{"compound": "WYSbO7", "space_group": "#2", "method": "r2SCAN+rVV10", "mass density [g/cm3]": 6.99, "E_coh [eV/atom]": 6.10}
{"compound": "Ta11Te4", "space_group": "#10", "system": "no spin", "method": "r²SCAN", "mass density [g/cm3]": 11.61, "E_coh [eV/atom]": 6.58, "DOS(E_F) [per eV per atom]": 0.713}
{"compound": "Pb2Ta2O7", "space_group": "Cmc21", "method": "r²SCAN", "mass density [g/cm3]": 9.47, "energy relative to the most stable decomposition products [meV per atom]": 36, "E_coh [eV/atom]": 6.23}
{"compound": "SnSrO2", "space_group": "#129", "method": "r²SCAN", "mass density [g/cm3]": 6.00, "energy relative to the most stable decomposition products [meV per atom]": 51, "E_coh [eV/atom]": 4.95, "DOS(E_F) [per eV per atom]": 0.07}
{"compound": "Nb4Ge3", "space_group": "C2/m", "method": "r²SCAN", "mass density [g/cm3]": 8.41, "energy relative to the most stable decomposition products [meV per atom]": 22, "E_coh [eV/atom]": 5.83, "DOS(E_F) [per eV per atom]": 0.36}
{"compound": "MgZrAs2Se6", "space_group": "P1", "method": "r2SCAN+rVV10", "mass density [g/cm3]": 4.79, "energy relative to the most stable decomposition products [meV per atom]": 126, "E_coh [eV/atom]": 3.72}
{"compound": "Ti3CrC", "space_group": "P21/m", "method": "r²SCAN", "mass density [g/cm3]": 4.92, "energy relative to the most stable decomposition products [meV per atom]": 41, "E_coh [eV/atom]": 5.44, "DOS(E_F) [per eV per atom]": 0.69}
{"compound": "Pt2TaB", "space_group": "#164", "method": "r²SCAN", "mass density [g/cm3]": 18.21, "energy relative to the most stable decomposition products [meV per atom]": 75, "E_coh [eV/atom]": 7.02, "DOS(E_F) [per eV per atom]": 0.40}
{"compound": "Sc2TiSnO6", "space_group": "P-3", "method": "r2SCAN+rVV10", "mass density [g/cm3]": 4.31, "energy relative to the most stable decomposition products [meV per atom]": 39, "E_coh [eV/atom]": 6.62}
{"compound": "Mg19C3N7S2I", "space_group": "P63/mmc", "method": "r²SCAN", "mass density [g/cm3]": 2.79, "E_coh [eV/atom]": 3.70}
{"compound": "wurtzite HgTe", "method": "r2SCAN+rVV10", "mass density [g/cm3]": 7.84, "E_coh [eV/atom]": 1.78, "DOS(E_F) [per eV per atom]": 0.004, "measured": "HgTe (F-43m): density = 8.17 g/cm³, cohesive energy = 295 kJ/mol, or 1.53 eV per atom (heats of formation)"}
{"compound": "WYN3", "space_group": "#9", "method": "r²SCAN", "mass density [g/cm3]": 5.26, "E_coh [eV/atom]": 6.34}
{"compound": "AlNiCo3Si3", "space_group": "#4", "method": "r²SCAN", "mass density [g/cm3]": 6.62, "energy relative to the most stable decomposition products [meV per atom]": 16, "E_coh [eV/atom]": 5.07, "DOS(E_F) [per eV per atom]": 0.20}
{"compound": "TcClF3", "space_group": "Imm2", "method": "r2SCAN+rVV10", "mass density [g/cm3]": 4.13, "E_coh [eV/atom]": 4.13}
{"compound": "CdTiRbAs2", "space_group": "#67", "system": "no spin", "method": "r²SCAN", "mass density [g/cm3]": 4.78, "E_coh [eV/atom]": 3.10, "DOS(E_F) [per eV per atom]": 0.684}
{"compound": "MoSi2", "space_group": "#70", "method": "r²SCAN", "mass density [g/cm3]": 6.33, "E_coh [eV/atom]": 5.37, "DOS(E_F) [per eV per atom]": 0.106, "measured": "MoSi2 (I4/mmm): density = 6.3 g/cm³ (theoretical (full) density)"}
{"compound": "Al3FeZnCu2Te8", "space_group": "#35", "method": "r2SCAN+rVV10", "mass density [g/cm3]": 5.28, "energy relative to the most stable decomposition products [meV per atom]": 32, "E_coh [eV/atom]": 3.43}
{"compound": "Cs2O", "space_group": "#225", "method": "r²SCAN", "mass density [g/cm3]": 5.04, "energy relative to the most stable decomposition products [meV per atom]": 76, "E_coh [eV/atom]": 2.44, "measured": "Cs2O (CdCl2 type, R-3m): density = 4.69 g/cm³ (pycnometric); Cs2O (R-3m): cohesive energy = 723 kJ/mol (atomization energy of the solid, per formula unit)"}
{"compound": "Sr5C2Te", "space_group": "#44", "method": "r²SCAN", "mass density [g/cm3]": 3.20, "energy relative to the most stable decomposition products [meV per atom]": 73, "E_coh [eV/atom]": 3.82, "DOS(E_F) [per eV per atom]": 0.51}
{"compound": "Tl4Ag2Hg5Te8", "space_group": "P-1", "method": "GGA-PBEsol", "mass density [g/cm3]": 8.91, "energy relative to the most stable decomposition products [meV per atom]": 32}
{"compound": "FeScGaAlN4", "space_group": "Cm", "method": "r²SCAN", "mass density [g/cm3]": 4.69, "energy relative to the most stable decomposition products [meV per atom]": 96, "E_coh [eV/atom]": 5.34}
{"compound": "Cu5Ti3Ca3", "space_group": "#59", "system": "no spin", "method": "r²SCAN", "mass density [g/cm3]": 4.49, "E_coh [eV/atom]": 3.69, "DOS(E_F) [per eV per atom]": 0.623}
{"compound": "Sr6Ge", "space_group": "P-3m1", "method": "r²SCAN", "mass density [g/cm3]": 2.70, "E_coh [eV/atom]": 2.23, "DOS(E_F) [per eV per atom]": 0.55}
{"compound": "Nb2CN", "space_group": "#194", "method": "GGA-PBEsol", "mass density [g/cm3]": 8.11, "energy relative to the most stable decomposition products [meV per atom]": 11, "DOS(E_F) [per eV per atom]": 0.23}